DFT results

•Si≡Si3 defect near the HfSiO4/Si(001) interface, 0.6 Å into the Si from interface 1, the upper (001) face of Si against HfSiO4, total charge +1, reaction: Si-H + H in a bond of the channel → bare Si + H2
functional: DFT-r2SCAN
remark: one path at one site in one model; the H2 is bound to the site; the same calculation in HSE06 missed its lab check
transition state (TS) energy with the noninteracting neutral dangling bond, H2 gas molecule and Si valence-band-edge hole as the reference: 0.60 eV
E_FS relative to isolated DB⁰ + H2(g) + h⁺ at the Si VBM: 0.15 eV